* Pd2 Se3 Sn1 Te3 (#8): PBEsol a 12.29 Å, lattice parameter b 3.982 Å, c lattice constant 8.586 Å
* chalcopyrite MgGeAs2, Be(Mg) defect, 1 of 10 replaced: r2SCAN a 5.884 Å, c lattice constant 11.16 Å, average of the 4 shortest interatomic distances from the doping site 2.344 Å, ΔV_atom/V_atom -1.996 %
* Ca2Zn7Ga (P-4m2), Au substituting for Zn (site 2 of 5), 7.14% Au: r2SCAN (remark: doubtful: differences from other cells or methods may come from unequal k-meshes, smearings or other settings) a 4.180 Å, c lattice constant 10.71 Å, average of the 4 shortest interatomic distances from the doping site 2.586 Å
* Ca3 Zn11 (#71): PBEsol a 4.319 Å, lattice parameter b 8.883 Å, c lattice constant 12.86 Å, mass density 5.650 g/cm^3, average nearest-neighbor distance 2.648 Å, mean Ca–neighbor distance (17 nearest neighbors) 3.224 Å
* Co1 Fe1 Ni3 (#156): PBEsol a 2.458 Å, c lattice constant 20.12 Å
* Bi1 H1 In1 Rb1 (#160): r2SCAN a 4.713 Å, c lattice constant 20.22 Å
* Ge3 Mo1 Ni2 (#26): r2SCAN a 3.521 Å, lattice parameter b 8.907 Å, c lattice constant 5.369 Å, mass density 8.506 g/cm^3, average nearest-neighbor distance 2.366 Å, separation of the closest pair of atoms 2.329 Å
* Al1 Ba2 Ga3 (#69): r2SCAN a 8.879 Å, lattice parameter b 10.36 Å, c lattice constant 15.37 Å
* In5 P2 Sb3 (#71): r2SCAN a 3.998 Å, lattice parameter b 5.837 Å, c lattice constant 21.60 Å, mass density 6.596 g/cm^3, average nearest-neighbor distance 2.829 Å, separation of the closest pair of atoms 2.669 Å
* Ag1 Ca2 Sc1 Te4 (#10): HSE06 a 7.502 Å, lattice parameter b 4.367 Å, c lattice constant 7.631 Å, mass density 5.237 g/cm^3, average nearest-neighbor distance 3.020 Å, cell angle beta (conventional cell) 109.5 degrees
* Ir1 Si1 Ta1 (#62), Ag(Ir) defect, doped with 12.5% silver: r2SCAN a 6.412 Å, lattice parameter b 3.776 Å, c lattice constant 7.327 Å, average of the 4 shortest interatomic distances from the doping site 2.482 Å, ΔV_atom/V_atom 0.776 %
* Ir2 Nb1 (#2): r2SCAN a 3.960 Å, lattice parameter b 4.816 Å, c lattice constant 5.523 Å, mass density 17.19 g/cm^3, average nearest-neighbor distance 2.717 Å, mean Nb–neighbor distance (12 nearest neighbors) 2.809 Å
* SrLaCu2As2 (P-3m1), Ba substituting for Sr, 1 in 4: r2SCAN a 4.202 Å, c lattice constant 8.736 Å, average of the 12 shortest interatomic distances from the doping site 3.357 Å, ΔV_atom/V_atom 1.653 %
* Al2 Ba2 Ca1 P4 (#2), Sc(Ca) defect, 1 of 4 replaced: r2SCAN a 4.049 Å, lattice parameter b 7.555 Å, c lattice constant 7.956 Å, average of the 10 shortest interatomic distances from the doping site 3.025 Å, ΔV_atom/V_atom -1.917 %
* orthorhombic perovskite CaTiO3, Bi(Ti) defect, 1 of 8 replaced: r2SCAN a 5.564 Å, lattice parameter b 7.694 Å, c lattice constant 5.420 Å, average of the 6 shortest interatomic distances from the doping site 2.164 Å, ΔV_atom/V_atom 4.117 %
* Sn1 Te2 (#137): r2SCAN+D3(BJ) a 4.263 Å, c lattice constant 12.09 Å, mass density 5.651 g/cm^3, average nearest-neighbor distance 2.781 Å, mean Te–neighbor distance (2 nearest neighbors) 2.781 Å